Simulation summary

r2SCAN on HSE06 geometries run on zincite (ZnO), N_O center, charge +1, spin 1, about C1 symmetry, nucleus: Zn with 3 O at 1.93 to 1.96 Å and 1 N at 2.01 Å, 2.01 Å from the atom with the most spin, mean of 2 alike (remark: this charge is never the stable one; the sign means little, as η is near 1) finished: ⁶⁷Zn quadrupolar coupling constant CQ = 7.66 MHz